First-principles data

1. tetragonal nickel niobate (NiNb2O6) (P4_2/mnm): spin-polarised G0W0@HSE06 HSE06+G0W0 offset of the lowest empty d level above the conduction band minimum 0.00 eV